First-principles data

## YSc2In3N6 in Cm, neutral Y-on-Sc antisite (site 1 of 2), supercell of 24 atoms
PBE results
mean outward shift of the defect site's first shell of neighbours: 0.067 Å
largest shift of a host atom: 0.072 Å

## Ta2Nb2C3 in R3m, neutral vacancy on the Ta sublattice (3-fold site), supercell of 28 atoms
PBE results
mean outward shift of the defect site's first shell of neighbours: -0.011 Å
largest shift of a host atom: 0.083 Å